When the (11-20) surface plane of ordered CdS0.2Te0.8 in R3m (4.5 Å film) is calculated with GGA-PBEsol, the electron affinity (EA) is 3.5 eV. We ran r²SCAN on the (100) surface plane of KAgSe in P4/nmm (4.4 Å film) and found that its electron affinity (EA) is 1.7 eV. We ran r2SCAN+D3(BJ) on a sheet of TiGeTe4 in Cmc21 (2 layers) and found that its electron affinity (EA) is 4.2 eV. When the (010) surface of Ba2CaF6 in Immm (5.9 Å film) is calculated with optB88-vdW, the electron affinity (EA) is 2.7 eV.